Y₆Mg₂₃Ru (Fm3̄m)
functional: r2SCAN
n(Y 4d) per atom summed over filled states: 2.4
yttrium 4d band centre (filled states only, Fermi level at zero): -1.41 eV
n(Ru 4d) per atom summed over filled states: 7.5
ruthenium 4d band centre (filled states only, Fermi level at zero): -2.19 eV

Sc₂MnRu₃ (P6₃/mmc)
functional: r2SCAN
mean Bader charge on scandium atoms: 1.55 e
mean Bader charge on manganese atoms: 0.21 e
mean Bader charge on ruthenium atoms: -1.11 e

NaBa₃Si₂₃ silicon clathrate
functional: r2SCAN
dip position in the reflection spectrum: 620 nm
minimum reflectance of the dip: 27 %

CsTmCdTe₃ (Cmcm)
functional: r2SCAN+rVV10
elastic modulus c11: 53.5 GPa
elastic modulus c12: 13.5 GPa
elastic modulus c13: 10.8 GPa
elastic modulus c22: 28.1 GPa
elastic modulus c23: 9.8 GPa
elastic modulus c33: 67.2 GPa

NiAl₂O₄ (nickel aluminum oxide) (Cm)
functional: r2SCAN+U
B0: 221 GPa

Pd₅Ga₃ (Cmmm)
functional: r2SCAN
L* value: 81
a* coordinate in CIELAB color space: -2
b* value: 2
C*: 3

Ni₁₄RuGa (Amm2)
functional: r2SCAN
N(EF): 1.14 per eV per atom

YPd9Ag2 (P4/mmm)
functional: r2SCAN
remark: metallic, and in good metals electrons carry most of the heat
Pugh ratio (K/G): 3.26
speed of sound (longitudinal): 4.42 km/s
transverse elastic wave velocity vt: 2.06 km/s
average elastic wave velocity vm: 2.32 km/s
Debye temperature θD: 274 K
κ_min: 0.75 W/(m K)